First-principles data

interstitial F in amorphous InGaZnO4 (cooled at 270 K/ps), charge -1, as a fluoride ion, with F bonded to In at 2.17 Å, In at 2.17 Å, Zn at 2.27 Å
functional: r2SCAN
remark: a learned potential made the glass
highest local vibrational mode frequency of the defect (harmonic, frozen host): 398 cm-1
Bader charge on that F atom: -0.78 e